Calculated properties

rhombohedral Ni3Pd2(10-11) surface (R-3m, No. 166), 4.5 Å thick film by DFT (r2SCAN) => calculated bandgap energy 0.00 eV
Li2BaSrBi2 (P-3m1), (11-20) surface, 7.4 Å film by hybrid DFT (HSE06) => calculated bandgap energy 0.90 eV